LAK on r2SCAN geometries run on glassy InGaZnO4, O atom (bonded to 2 In, 1 Ga and 1 Zn at 2.05 to 2.19 Å), defect-free, quenched sample 3 (remark: such values missed their lab check; a learned potential made the glass) finished: ¹⁷O QCC (C_Q) = -1.29 MHz